| Formula | Space group | Case | Theory | Computed minimum direct band gap [eV] | measured |
|---|---|---|---|---|---|
| hafnium orthosilicate | Pmn21, no. 31 | (100) surface plane, film 8.9 angstroms in thickness | HSE06@PBE | 4.909 | - |
| zinc silicon nitride | R3m, no. 160 | (11-20) surface plane, film 7.6 angstroms in thickness | HSE06@PBE | 2.490 | - |
| Ga2PAs | C2/m, no. 12 | (100) surface plane, film 13.1 angstroms in thickness | HSE06@PBE | 0.705 | GaP0.5As0.5 (alloy, F-43m): smallest direct gap = 2.04 eV (polycrystal, 1e+17 carriers per cm³, 300 K, electroreflectance) |
| In3As2Sb | P3m1, no. 156 | (11-20) surface plane, film 6.6 angstroms in thickness | PBE+D3 | 0.610 | - |
| TiGeCSi | P3m1, no. 156 | (11-20) surface plane, film 5.4 angstroms in thickness | GGA-PBEsol | 0.708 | - |
| delafossite CuRhO2 | R-3m | - | HSEsol | 2.940 | - |
| Si3C2Ge | C2221 | (110) surface, 9.1 Å film | GGA-PBE | 0.773 | - |
| barium sulphide | P63/mmc, no. 194 | (11-20) surface plane, film 6.6 angstroms in thickness | HSE06@PBE | 2.583 | bulk BaS (NaCl structure, Fm-3m): smallest direct gap = 3.94 eV (2 K, at X) |
| GST124 | R3m, no. 160 | two-dimensional (2D) nanosheet, 1-layer slab | HSE06 hybrid DFT | 0.700 | - |
| wulfenite (lead(II) molybdate) | I41/a, no. 88 | (001) surface plane, film 6.2 angstroms in thickness | HSE06@PBE | 4.622 | - |
| zinc(II) oxide | - | film, in (100) orientation,, approximately 11 Å thick, with Cd on the outermost Zn sites | DFT-LDA | 0.679 | - |
| sodium thiophosphate | - | film, in (001) orientation,, film thickness ~14 Å, plane indexed on the ordered lattice | r2SCAN meta-GGA | 2.867 | - |